Simulation summary

Calculations on the initial uptake of tetrakis(ethylmethylamido)hafnium with no inhibitor on bare Cu(111) versus bare amorphous Al2O3 (precursor pressure at the surface 10 Pa) with transition-state theory on optB88-vdW//r2SCAN+rVV10 (no better than guessing on published processes) (remark: r2SCAN+rVV10 missed its lab check on sticking probabilities; first steps on ideal surfaces, not a film's selectivity; one patch of a glass that a learned potential made; this approach missed its lab check on selectivity; uptake on Cu(111) may be too high; uptake on bare Al2O3 may be too high) yield a log10 of the uptake rate on Cu(111) over that on bare Al2O3 (150 °C) of 0.0, a log10 of the uptake rate on Cu(111) over that on bare Al2O3 (250 °C) of 0.0 and a log10 of the uptake rate on Cu(111) over that on bare Al2O3 (350 °C) of -0.3. Calculations on an O atom (of a hydroxyl; neighbours Zn at 2.06 Å (which has 4 O), In at 2.24 Å (6 O), In at 2.30 Å (6 O); H at 0.972 Å; 0.97 Å from the defect) at interstitial H (charge -1; as a hydroxyl; nearest metals Zn at 2.5 Å, In at 2.6 Å, In at 2.7 Å, In at 3.4 Å and In at 3.6 Å) in amorphous indium gallium zinc oxide with an atomic ratio of In:Ga:Zn = 10:1:1 with r²SCAN (remark: such values missed their lab check; a learned potential made the glass; it may ionize in a larger cell; metals trap two of the electrons, and in HSE06 such forms are almost never as stable as charge +1; includes a lasting rearrangement of the glass) yield a NQCC C_Q for ¹⁷O of -6.34 MHz and a quadrupolar asymmetry parameter ηQ of 0.29. Calculations on LuAu3 (space group Pmmn) (after r2SCAN structural relaxation, unit cell with a < c < b) with r2SCAN+SOC + Boltzmann transport with a constant mean free path (remark: not checked against measurements) yield an orbital MR (B ⊥ I, Bλ = 100 T nm, three-axis average) of 2.9 %, an orbital MR (B ⊥ I, Bλ = 1000 T nm, three-axis average) of 63 %, an orbital LMR at B × MFP = 100 T nm (mean of three axes) of 1.1 % and an orbital LMR at B × MFP = 1000 T nm (mean of three axes) of 16 %. Calculations on charge-compensated Ca-doped tetragonal ZrO2 (P42/nmc) with Ca on 3.12% of cation sites and vacancies on 1.56% of O sites (coherent with the (001) plane of the polar phase at +1% biaxial strain, in its own most stable orientation, one SQS supercell (Zr31CaO63)) with r2SCAN+rVV10 yield a Bader charge of Ca (average) of 1.59 e, a Bader charge of Zr (average) of 2.69 e and a Bader charge of O (average) of -1.35 e. With r2SCAN+rVV10, we obtain for an F atom (bonded to Al of the surface) of reacted F2 (split into 2 × F (on Al)) on a-Al2O3 (7.2 OH/nm²) (adsorbed at a surface density of 0.90 × 10¹⁴ per cm²) (remark: one small patch, and a learned potential made the glass; the surface is metastable, as it has a lower form; other products may be lower) an adsorbate–surface F–Al bond length of 1.66 Å and a height relative to the topmost heavy atom of the surface before adsorption of 0.6 Å. With binary-encounter-Bethe (BEB) theory on Hartree-Fock orbitals with an ωB97M-V threshold, we obtain for gaseous MoO2Cl2(OH2) (name: aquadichlorodioxomolybdenum) (remark: not checked against measurements; Hartree-Fock's electronic state may differ from DFT's) a total electron-impact ionization cross section Q_ion(12 eV) of 0.0462 Å², a total electron-impact ionization cross section Q_ion(15 eV) of 0.880 Å², a total electron-impact ionization cross section Q_ion(20 eV) of 3.64 Å², a total electron-impact ionization cross section Q_ion(30 eV) of 8.11 Å², a total electron-impact ionization cross section Q_ion(50 eV) of 12.3 Å² and a total electron-impact ionization cross section Q_ion(70 eV) of 13.6 Å². With r2SCAN+rVV10, we obtain for the reaction MoCl5 → MoCl4* + Cl* at a full inhibitor layer of acetic acid (bound by AcOH → C2H3O2* + H*; 3.2 per nm²), less one molecule per cell, on bare C54-TiSi2(001) (1.57 nm² cell) (remark: not checked against measurements; the slab has a lower form) a saddle-point energy relative to the isolated reactants of -4.48 eV, an inhibitor-induced shift in transition-state energy (inhibited minus uninhibited surface, each at its best site) of 2.77 eV and a final-state energy with products adsorbed, relative to reactants at infinite separation of -5.01 eV. Calculations on the reaction Hf(NMe2)4 → HfC8H24N4(H)* (in which the surface's O-H bond parts, with what it took from the surface in brackets; Hf(NMe2)4 = tetrakis(dimethylamido)hafnium) at a full inhibitor layer of hexamethyldisilazane (bound by SiMe3(NHSiMe3) + H* → SiC3H9* + SiC3H11N; 2.5 per nm²) on a-HfO2 (6.7 OH/nm²) (A = 1.19 nm² per cell) with ωB97M-V//r2SCAN+rVV10 (remark: not checked against measurements; a product has no bond to the surface, and might desorb; one patch of a glass that a learned potential made) yield a final-state energy with products adsorbed, relative to reactants at infinite separation of -0.92 eV. With rev-vdW-DF2, we obtain for SiCl3OH adsorbed on Si-terminated hexagonal MoSi2(10-11) a change in zero-point energy upon adsorption of 0.01 eV, a sum of net atomic Bader charges over the adsorbate of -0.08 e, a ΔΦ upon adsorption (1 adsorbate per 1.07 nm²) of 0.29 eV and an upper end of the adsorbate's harmonic vibrational spectrum of 3419 cm⁻¹. With PBEsol, we obtain for wz-GaN:Zn,Hf with 16.7% Zn and 16.7% Hf as percentages of all cation sites (fully relaxed, single Ga32Zn8Hf8N48 SQS, single domain) (remark: not checked against measurements) an elastic stiffness constant C11 of 283 GPa, an elastic stiffness constant C12 of 130 GPa, an elastic stiffness constant C13 of 112 GPa, an elastic stiffness constant C33 of 259 GPa and an elastic stiffness constant C44 of 73 GPa. With HSE06 on r2SCAN geometries, we obtain for an In atom (bonded to 5 O; 3.52 Å from the defect) at an O vacancy holding one H (charge +1; as H on metal; the missing O was bonded to 1 In, 1 Ga and 1 Zn; nearest metals In at 1.9 Å, Ga at 2.3 Å, Zn at 2.4 Å, In at 2.8 Å and In at 3.4 Å) in amorphous InGaZnO4 (remark: such values missed their lab check, which had only other elements; a learned potential made the glass) a ¹¹⁵In quadrupole coupling C_Q (eQV_zz/h) of -183 MHz. With rev-vdW-DF2, we obtain for the reaction Mo((CH3)3CN)2(N(CH3)2)2(g) + 2 NH3(g) → Mo(s) + 3 HN(CH3)2(g) + 3 CH3NCH2(g) (remark: this method missed its lab check, putting depositions too far uphill) an electronic energy of reaction of 4.48 eV, a ΔrG at 200 °C, pi = 1 bar for every gas of 1.85 eV, a ΔrG at 300 °C, pi = 1 bar for every gas of 1.35 eV and a ΔrG at 400 °C, pi = 1 bar for every gas of 0.86 eV. With r2SCAN+rVV10, we obtain for rock-salt Al0.75Sc0.25N co-doped with 2.08 at.% Zn and 2.08 at.% Si (cation basis) (no applied stress, one SQS realization with cell contents Al34Sc12SiZnN48) a Bader charge of Al (average) of 2.53 e, a Bader charge of Sc (average) of 1.89 e, a Bader charge of Zn (average) of 1.17 e, a Bader charge of Si (average) of 3.10 e and a Bader charge of N (average) of -2.35 e. Calculations on an isolated pair of neutral Ta and Au atoms (lowest electronic state found, relative to the separate atoms) with scalar-relativistic PBE0 (remark: not checked against measurements) yield an interaction energy ΔE_int at 0.45 Å of 7601.6 eV, an interaction energy ΔE_int at 0.5 Å of 5340.4 eV, an interaction energy ΔE_int at 0.6 Å of 2705.9 eV, an interaction energy ΔE_int at 0.7 Å of 1484.1 eV, an interaction energy ΔE_int at 0.8 Å of 850.1 eV and an interaction energy ΔE_int at 0.9 Å of 502.0 eV. With rev-vdW-DF2//r2SCAN+rVV10, we obtain for the reaction [C6H13S]* + Mo(CO)6 → [C6H13S]Mo(CO)5* + CO at a full inhibitor layer of hexanethiol (bound by HexSH → C6H13S* + ½ H2; 6.1 per nm²), less one molecule per cell, on bare W(110) (1.48 nm² cell) (remark: not checked against measurements; a lower path may exist; from a constrained structure, not a true saddle; the reference layer relaxed to a lower form; the top may be a constrained point on the way into the layer) a saddle-point energy relative to the isolated reactants of 3.10 eV. Calculations on the gas-phase dissociative ionization e⁻ + CF2CFCF2 → CF2=C=CF2 + F⁺ + 2 e⁻ (parent molecule: pentafluoroallyl radical) with B2GP-PLYP-D3(BJ)//ωB97X-D3(BJ) (remark: not checked against measurements) yield a thermochemical reaction threshold ΔE(0 K) of 19.97 eV. With harmonic transition-state theory on optB88-vdW//rev-vdW-DF2, we obtain for the reaction CNH* → CN* + H* on Ru(0001) (remark: the same calculation in rev-vdW-DF2 missed its lab check on barriers) a log10 kf(200 °C) in s⁻¹ of 5.4, a log10 kf(300 °C) in s⁻¹ of 6.8, a log10 kf(400 °C) in s⁻¹ of 7.9 and a lg(k_rev/s⁻¹) at 300 °C, site-normalised, unit coverages of 4.0. Calculations on the gas-phase reaction Al(CH3)ClI → Al(CH3)Cl + I with CCSD(T)//PBE0-D3(BJ) (remark: not checked against measurements) yield a heat of reaction, ΔH, at 298 K of 347.6 kJ mol⁻¹. Calculations on gaseous Cr(PF3)2 (name: bis(trifluorophosphine)chromium) with PBE0-D3(BJ)//ωB97X-D3(BJ) (remark: not checked against measurements) yield a first vertical ionization energy of 6.82 eV, an IP_ad of 5.52 eV, a vertical EA of 1.31 eV, an EA_adiab of 1.50 eV and an E(neutral) − E(anion) at the anion's equilibrium geometry of 1.70 eV. Calculations on Cu in an interstitial site at the (10-12) twin boundary of WC-structured TaN (A = 0.69 nm² per solute) with r²SCAN (remark: not checked against measurements) yield a free-surface minus interface segregation energy per solute atom (Rice-Wang, negative = embrittling), with the most stable site on either fracture surface of -2.35 eV, a work of separation with solute minus that without, per area (solute at the most stable site of either fracture surface) of -0.55 J m-2 and a free-surface segregation energy ΔE_seg^FS in TaN, relative to the solute on an interstitial bulk site, for the most stable site on either fracture surface (negative = segregation favored) of -7.70 eV. Calculations on SiMe4 adsorbed on bare rutile TiO2(110) (adsorbed without dissociation, 0.87/nm²) with rev-vdW-DF2//r2SCAN+rVV10 (remark: not checked against measurements; depends on the slab's thickness) yield an adsorbate binding energy Eb (more negative = stronger binding) of -0.65 eV. Calculations on gaseous SnCl2 with PBE0-D3(BJ) yield a Sn-L bond length (L bound through Cl) of 2.364 Å, an IAO partial charge of the central Sn atom of 0.79 e and a net atomic charge of the central tin atom by Bader partitioning of 1.21 e. Calculations on the aqueous conversion of [Cu(CH4N2S)(H2O)3]⁺ (distorted tetrahedral, singlet, ligand bound by 1 S) to [Cu(CH4N2S)(H2O)2]⁺ (T-shaped, singlet, ligand bound by 1 S) (balanced by liquid water; ligand, in any protonation state: thiourea) with PBE0-D3(BJ)/SMD//B3LYP-D4 with no outer waters (remark: not checked against measurements) yield a Gibbs energy change under standard-state conditions at 25 °C of -7.6 kJ mol⁻¹. Calculations on the aqueous conversion of [ZnCl(H2O)5]⁺ (octahedral, singlet) to [ZnCl(H2O)3]⁺ (tetrahedral, singlet) (liquid water as the balancing species) with LC-ωPBE-D3(BJ)/SMD//B3LYP-D4 with no outer waters (remark: not checked against measurements) yield a Gibbs energy change under standard-state conditions at 25 °C of -6.0 kJ mol⁻¹. With transition-state theory on r2SCAN+rVV10 (no better than guessing on published processes), we obtain for the initial uptake of bis(tert-butylimido)bis(dimethylamido)molybdenum after the inhibitor 3-hexyne (100 Pa; a full layer wherever it stays) on uncovered TiN(100) compared with amorphous Al2O3 having an OH density of 7.2 nm⁻² (precursor pressure at the surface 10 Pa) (remark: this method missed its lab check on sticking probabilities; first steps on ideal surfaces, not a film's selectivity; one patch of a glass that a learned potential made; the slab has a lower form; this approach missed its lab check on selectivity; uptake on TiN(100) is rough) a log10 of the uptake rate ratio, TiN(100) versus Al2O3, 150 °C of -28.6. Calculations on a surface Si atom (bonded to H and 2 Si, and to C of the adsorbate; 0.1 Å above the adsorbate-free surface's top heavy atom) beside reacted EtCOOH (inserted into a surface Si-Si bond) on H-covered Si(100)-p(2×1) with all dimers doubly occupied (one H per dimer Si) (adsorbed at a surface density of 0.85 × 10¹⁴ per cm²) with r2SCAN+rVV10 (remark: other products may be lower) yield a d_Si-H of 1.50 Å, a shortest Si–Si bond length of 2.34 Å, a longest Si–Si bond length of 2.36 Å and a d(Si–C_ads) of 1.95 Å. With rev-vdW-DF2//r2SCAN+rVV10, we obtain for TiCl4 adsorbed on bare monoclinic ZrO2(001) (coverage 0.93 per nm², reacted: split into TiCl3 (on O and Zr) and Cl (on Zr), 1 Ti-Cl bond opened) (remark: not checked against measurements; the surface is metastable, as it has a lower form; other products may be lower) an energy of reactive adsorption from the gas phase, negative for exothermic adsorption of -3.43 eV. Calculations on the Σ57 (558)[1-10] symmetric tilt grain boundary in bcc Nb with r²SCAN (remark: not checked against measurements; may depend on the cell's size) yield a work of separation relative to the crystal's relaxed free surfaces of 4.30 J m-2. With ωB97M-V//ωB97X-D3(BJ), we obtain for dissociative electron attachment to gas-phase ReO3(OH) forming OH⁻ and ReO3 (remark: not checked against measurements) a thermochemical reaction threshold ΔE(0 K) of 2.80 eV. Calculations on an O atom (bonded to 2 Al at 1.76 to 1.82 Å and 1 Ga at 1.96 Å; 0.9 Å into the amorphous Al2O3 from the interface) in a stack of amorphous Al2O3 on amorphous InGaZnO4 with r2SCAN ΔSCF on HSE06 geometries (remark: atoms' shifts narrowly missed their lab check; one small model of the interface; the band offset between the layers probably has the wrong sign) yield an O 1s binding energy shift relative to the average inside the amorphous InGaZnO4 of -0.03 eV. With ωB97X-D3(BJ), we obtain for the gas-phase reaction Si(CH3)3(OCH3) + cyclo[NHSiH2NHSiH2] → Si(CH3)3(cyclo[NSiH2NHSiH2]) + CH3OH (second reactant: a molecular model of a silazane ring of two Si; surface modeled: silicon nitride) (remark: a structure keeps a stray imaginary mode) a length of the hydrogen–nitrogen bond that reacts in the second reactant of 1.00 Å and a Mayer bond order (MBO) of the reactive H–N bond in the second reactant of 0.96. With CCSD(T)//ωB97X-D3(BJ), we obtain for the gas-phase dissociation GeHEt2 → GeEt2 + H (remark: not checked against measurements) a bond dissociation energy at 0 K of 2.33 eV.